First-principles data

r2SCAN+rVV10 run on Ca4PdN3 (Amm2, no. 38) finished: magnetic moment per atom = 0.00 Bohr magnetons per atom
r2SCAN+rVV10 run on TlInCl2 (Pmmn, no. 59) finished: calculated bandgap energy = 1.81 eV